According to GGA-PBEsol, a neutral V_Sb center (next to 3 Cu) in strontium nickel copper antimonide (Sr2NiCuSb2) (#187) (24 atoms per supercell) (remark: doubtful) has a density of states within about 0.4 eV of the Fermi energy of 0.438 states/eV per atom.

At the GGA-PBEsol level, the (101) facet of Ba2La4Sb3O2 (#139) (film thickness 14.5 Å) shows a density of states within about 0.2 eV of the Fermi energy of 0.665 states/eV per atom.